Computed values

* diamond cubic Si (space group Fd-3m), Te on Si's site next to a vacancy of Si, charge -1, spin 1/2, about Cs symmetry, nucleus: Si with 4 Si at 2.36 Å, 4.0 Å from the atom with the most spin, mean of 2 alike: HSE06 hybrid DFT (remark: the isotropic part lacks core polarization) ²⁹Si principal hyperfine coupling constant (smallest in magnitude) -9.14 MHz, intermediate-magnitude principal value of the ²⁹Si hyperfine tensor -9.32 MHz, largest-magnitude principal value of the ²⁹Si hyperfine tensor -15.0 MHz